We ran r²SCAN+SOC on the (100) surface of RuCu5 in C2/m (7.7 Å film) and found that its work function φ is 4.72 eV.
We ran r2SCAN on a (100) film of VCo4Ga3 (about 8 Å thick ({110} on the underlying cubic axes), with Cu for the outermost Co) (remark: doubtful) and found that its work function φ is 4.71 eV.
We ran r2SCAN on a (0 1 0) slab of Hf3PTe3 in P2_1/m (5.7 Å film) and found that its work function φ is 4.45 eV.
We ran HSE06 on a (1 0 0) slab of Ni2AuIn in I-4m2 (3.8 Å film) (remark: doubtful) and found that its work function φ is 3.94 eV.
We ran HSE06 on a (1 0 0) slab of Pd3Ag4 in Immm (7.0 Å film) and found that its work function φ is 4.42 eV.
When a (1 0 1) slab of Ba2CaCu2ZnO6 in P4/mmm (3.7 Å film) is calculated with PBEsol, the work function φ is 3.87 eV.
When a two-dimensional (2D) nanosheet of VSn4Se10 in C2/m (1 layer) is calculated with rVV10, the work function φ is 5.79 eV.
When a (0001) slab of tricopper silicide in P6_3/mmc (10.2 Å film) is calculated with HSEsol, the work function φ is 5.04 eV.
When a (1 0 0) slab of LaY2In in I-4m2 (9.5 Å film) is calculated with HSE06, the work function φ is 3.04 eV.
We ran r²SCAN+SOC on a (1 0 1) slab of TaNbC2 in I4_1/amd (8.0 Å film) and found that its work function φ is 3.56 eV.
We ran r²SCAN+D3(BJ)-ATM on a (0 0 1) slab of PdIn in P2_13 (10.4 Å film) and found that its work function φ is 4.35 eV.
We ran SCAN+rVV10 on a (0001) slab of Au6GeBi2 in P-3m1 (17.4 Å film) and found that its work function φ is 4.89 eV.